Calculated properties

We ran r2SCAN on Zr(AsO₄)F in C2/m and found that its specific heat capacity at constant volume c_V (T = 298 K) is 0.516 kJ/(kg K). When Tm₂CuB₄O₁₀ in P2₁/c (T = 300 K) is calculated with r2SCAN, the phonon frequency at 50% of cumulative κ_lat (grain size 100 nm) is 87 cm-1 and the phonon frequency at 90% of cumulative κ_lat (grain size 100 nm) is 474 cm-1. We ran r2SCAN on the Pt 4f core level of Nb2Pt in P42/mnm (reference: platinum, in space group 225) and found that its core-electron binding energy (CEBE) measured from the Fermi level is 72.22 eV, its chemical shift of the core level is 1.15 eV, its initial-state contribution to the core-level shift is 0.80 eV and its screening correction to the initial-state core-level shift is 0.35 eV. We ran r²SCAN+rVV10 and r²SCAN on CaPO₃F·2H₂O in P1̄ and found that its Fröhlich α (electrons) is 2.68, its electron polaron binding energy E_p is 191 meV, its effective mass of the electron polaron is 0.91 m_e, its hole Fröhlich coupling constant is 10.2 and its averaged LO-phonon energy E_LO is 69 meV.